When tetragonal O4V2Zn in I4_1/a is calculated with r2SCAN+U, the G is 72 GPa and the Young's modulus is 191 GPa. We ran r2SCAN meta-GGA on rhombohedral C4NbScZr2 in R-3m and found that its G is 165 GPa and its Young's modulus is 399 GPa. When Mg3MnO4 in R-3m is calculated with r2SCAN+U, the G is 112 GPa and the Young's modulus is 273 GPa. When orthorhombic CdCs2Te2 in Ibam is calculated with r2SCAN+rVV10, the G is 5 GPa and the Young's modulus is 13 GPa.